Calculated properties

- Pt4PdFe7 (P-1): EAM (force field) (remark: without LO-TO splitting) highest-frequency Γ mode without LO–TO splitting 269 cm⁻¹
- orthorhombic ordered Cd₀.₆Mg₀.₄S₀.₈Se₀.₂ (Imm2): PET-MAD-S 1.6 (machine-learned potential) (remark: without LO-TO splitting) highest-frequency Γ mode without LO–TO splitting 312 cm⁻¹
- CsAgSe (Cmcm): PBEsol (remark: without LO-TO splitting) highest-frequency Γ mode without LO–TO splitting 271 cm⁻¹
- monoclinic C₂H₆N₄Se₂ (P2₁/c), at 4.5 GPa: PET-MAD-S 1.6+D3(BJ) (machine-learned potential) (remark: doubtful: it relaxed to a cell whose proportions differ from the given one's by over 8%; without LO-TO splitting) highest-frequency Γ mode without LO–TO splitting 3311 cm⁻¹
- hexagonal tungsten titanium sulfide (W₂TiS₆) (P-6m2): GFN1-xTB (tight binding) (remark: doubtful: it relaxed to a cell whose proportions differ from the given one's by over 8%; without LO-TO splitting) highest-frequency Γ mode without LO–TO splitting 444 cm⁻¹
- Fe3Ir (P4/mmm): PET-OMat-S (machine-learned potential) (remark: without LO-TO splitting) highest-frequency Γ mode without LO–TO splitting 276 cm⁻¹
- hexagonal Hf-Zn-Bi compound Hf₆ZnBi₂ (P-62m): HSE06 (remark: without LO-TO splitting) highest-frequency Γ mode without LO–TO splitting 260 cm⁻¹
- monoclinic Cs2 H1 K1 O8 S2 (C2/m): PBEsol (remark: without LO-TO splitting) highest-frequency Γ mode without LO–TO splitting 1523 cm⁻¹
- LaScAl2O6 (P4/mmm): PBEsol (remark: without LO-TO splitting) highest-frequency Γ mode without LO–TO splitting 805 cm⁻¹
- Ta4Au (Fmmm): MACE-MPA-0 (machine-learned potential) (remark: without LO-TO splitting) highest-frequency Γ mode without LO–TO splitting 136 cm⁻¹
- tetragonal ordered CdS₀.₂₅Se₀.₅Te₀.₂₅ (I-42m): r2SCAN (remark: without LO-TO splitting) highest-frequency Γ mode without LO–TO splitting 263 cm⁻¹
- orthorhombic ordered PbCdSe₀.₅Te₁.₅ (Pmm2): PET-MAD-S 1.6 (machine-learned potential) (remark: without LO-TO splitting) highest-frequency Γ mode without LO–TO splitting 123 cm⁻¹
- rhombohedral yttrium tantalum oxide (Y₆TaO₁₂) (R-3): MACE-MPA-0 (machine-learned potential) (remark: without LO-TO splitting) highest-frequency Γ mode without LO–TO splitting 719 cm⁻¹
- tetragonal Mo-Cr compound Mo₅Cr₃ (P4/mmm): PET-OMat-S (machine-learned potential) (remark: without LO-TO splitting) highest-frequency Γ mode without LO–TO splitting 285 cm⁻¹
- trigonal Ba2 O9 Sc1 Sr1 Ti2 (P-3m1): MACE-MPA-0 (machine-learned potential) (remark: without LO-TO splitting) highest-frequency Γ mode without LO–TO splitting 680 cm⁻¹
- RuNi5Si6 (Pmm2): r2SCAN (remark: without LO-TO splitting) highest-frequency Γ mode without LO–TO splitting 433 cm⁻¹
- tetragonal strontium lithium germanide (SrLi₄Ge₃) (P4/mmm): SevenNet-0 (machine-learned potential) (remark: doubtful: it relaxed to a cell whose proportions differ from the given one's by over 8%; without LO-TO splitting) highest-frequency Γ mode without LO–TO splitting 382 cm⁻¹
- hexagonal In-Co-Sn compound In₂CoSn (P6₃/mmc): SevenNet-l3i5 (machine-learned potential) (remark: without LO-TO splitting) highest-frequency Γ mode without LO–TO splitting 137 cm⁻¹
- tetragonal dysprosium molybdenum oxide (DyMoO₄) (I4₁/amd): MACE-MPA-0 (machine-learned potential) (remark: without LO-TO splitting) highest-frequency Γ mode without LO–TO splitting 815 cm⁻¹
- tetragonal mercury(I) fluoride (HgF) (I4/mmm): HSE06+D3 (remark: without LO-TO splitting) highest-frequency Γ mode without LO–TO splitting 360 cm⁻¹
- orthorhombic As1 B1 In1 Sb1 (Pmm2): PET-OMat-S (machine-learned potential) (remark: without LO-TO splitting) highest-frequency Γ mode without LO–TO splitting 513 cm⁻¹
- monoclinic ordered Mg₁.₅Zn₀.₂₅Cd₀.₂₅PdSi (Cm): SevenNet-l3i5 (machine-learned potential) (remark: without LO-TO splitting) highest-frequency Γ mode without LO–TO splitting 332 cm⁻¹
- scheelite-type rubidium perrhenate, +1% biaxial strain in the (100) plane: PBEsol (remark: without LO-TO splitting) highest-frequency Γ mode without LO–TO splitting 979 cm⁻¹
- tetragonal cesium lithium mercury telluride (CsLiHgTe₂) (I-4m2): r2SCAN (remark: without LO-TO splitting) highest-frequency Γ mode without LO–TO splitting 263 cm⁻¹